First-principles data

keatite (O₂Si) in P4₃2₁2, no. 96 by r2SCAN+rVV10 (remark: doubtful: it relaxed to a cell whose proportions differ from the given one's by over 8%) -> E_form -3.04 eV atom⁻¹; vs measured: O2Si (phase not stated): formation enthalpy = -910.7 kJ/mol, or -3.146 eV/atom (298 K)
Co₂NbSb₂Sc in Pmn2₁, no. 31 by PET-OMat-S (machine-learned potential) -> E_form -0.60 eV atom⁻¹